DFT results

- CuCoF3 (R-3c): r2SCAN largest spin moment on one atom 2.750 μB
- CoRh (R3̄m): PBE net moment 0.0 μB/atom
- CuTi (P6₃/mmc): MACE-MPA-0 (machine-learned potential) elastic constant C11 97.11 GPa, elastic constant C12 106.0 GPa, elastic constant C13 78.18 GPa, elastic constant C33 143.1 GPa, elastic constant C44 23.27 GPa
- ZrMoN2 (P3m1): PBEsol density 6.749 g/cm³, mean distance to the nearest neighbour 2.003 Å, lattice constant a 3.203 Å, lattice constant c 5.959 Å, mean distance from the Zr site to its 4 nearest neighbours 2.097 Å
- GeSi2C2Sn (Imm2): PBE volume 15 Å³/atom
- InAl3O6 (R3), +2% biaxial strain in the (0001) plane: GW (G0W0 from PBEsol) calculated smallest direct gap 5.484 eV
- WSeTe (P-6m2): vdW-DF volume 26 Å³/atom
- WTaSe3Te (P3m1), -0.8% uniaxial strain along [11-20]: PBE+D3(BJ) volume 21 Å³/atom